Calculated properties

intermetallic Ti<sub>3</sub>Rh<sub>2</sub>Pt<sub>2</sub>(0 0 1) surface (C2/m, No. 12), 6.3-Å-thick slab by r²SCAN => vacuum work function 4.5 eV
intermetallic Pt<sub>5</sub>AgZn<sub>6</sub>(0 1 0) surface (Cmmm, No. 65), 12.0-Å-thick slab by vdW-DF2 => vacuum work function 5.1 eV
intermetallic V<sub>8</sub>Mo(1 0 0) surface (I4/mmm, No. 139), 17.9-Å-thick slab by LDA => vacuum work function 4.0 eV
intermetallic TiRuRhZn, (110)-oriented slab, approx. thickness 8 Å, Pd instead of the outermost Rh by HSE06 => vacuum work function 4.4 eV
Ti3Fe2Pd (P4/mmm), (110) surface, 8.1 Å film by PBEsol => vacuum work function 4.4 eV
VSnO4 (I41md), (110) surface, 13.9 Å film by PBEsol (remark: doubtful) => vacuum work function 5.7 eV
ReCr<sub>2</sub>O<sub>6</sub> (rhenium chromium oxide) (P4<sub>2</sub>/mnm, No. 136), (0 0 1) facet, 9.0-Å-thick slab by r²SCAN => vacuum work function 3.8 eV
AuSnAs (P3m1), (11-20) surface, 7.8 Å film by r²SCAN => vacuum work function 4.7 eV
MnPdTe<sub>4</sub> (manganese palladium telluride) (C2/m, No. 12), (0 1 0) facet, 6.0-Å-thick slab by PBEsol => vacuum work function 4.7 eV
SrScSn (P4/nmm), (100) surface, 7.2 Å film by MS1 => vacuum work function 3.1 eV
intermetallic AuCuIn<sub>4</sub>(1 0 1) surface (P4/mmm, No. 123), 14.8-Å-thick slab by HSE06 => vacuum work function 4.0 eV
intermetallic In<sub>2</sub>Al(0 0 1) surface (C2/c, No. 15), 13.3-Å-thick slab by r²SCAN+D3(BJ)-ATM+SOC => vacuum work function 4.0 eV
intermetallic Fe<sub>6</sub>Ga<sub>2</sub>Al(1 0 0) surface (C2/m, No. 12), 5.9-Å-thick slab by HSE06 => vacuum work function 3.8 eV
Pt3Si (Pnma), (100) surface, 13.8 Å film by HSE06 => vacuum work function 5.0 eV
Mg<sub>6</sub>In<sub>2</sub>N (magnesium indium nitride) (Fm-3m, No. 225), (1 1 1) facet, 10.2-Å-thick slab by r²SCAN+D3(BJ)-ATM+SOC => vacuum work function 3.8 eV
CsAlH<sub>2</sub> (cesium aluminum hydride) (Cmcm, No. 63), (1 0 0) facet, 8.9-Å-thick slab by vdW-DF3-opt2 => vacuum work function 2.8 eV
SrNiGe<sub>2</sub> (strontium nickel germanide) (R-3m, No. 166), (11-20) facet, 6.0-Å-thick slab by r²SCAN+rVV10 => vacuum work function 3.4 eV
ordered Mg<sub>0.8</sub>Zn<sub>0.2</sub>In(1 0 1) surface (P4/mmm, No. 123), 9.4-Å-thick slab by PBEsol => vacuum work function 3.9 eV
OsRuP<sub>4</sub> (osmium ruthenium phosphide) (P2/m, No. 10), (1 1 0) facet, 12.6-Å-thick slab by PBEsol => vacuum work function 5.0 eV
intermetallic Ir<sub>4</sub>Ni(1 0 0) surface (I4/m, No. 87), 11.9-Å-thick slab by vdW-DF-cx => vacuum work function 5.2 eV
intermetallic Sc<sub>2</sub>Zr<sub>3</sub>Zn<sub>2</sub>(11-20) surface (R3m, No. 160), 11.9-Å-thick slab by r²SCAN+SOC => vacuum work function 3.8 eV
Ta<sub>4</sub>TiC<sub>5</sub> (tantalum titanium carbide) (Immm, No. 71), (0 1 0) facet, 8.8-Å-thick slab by GAM => vacuum work function 3.4 eV
intermetallic Rh<sub>3</sub>Ni(1 0 0) surface (I4/mmm, No. 139), 7.4-Å-thick slab by HSE06 (remark: doubtful) => vacuum work function 4.9 eV
intermetallic TiRhCoZn(1 1 0) surface (F-43m, No. 216), 4.2-Å-thick slab by HISS => vacuum work function 4.4 eV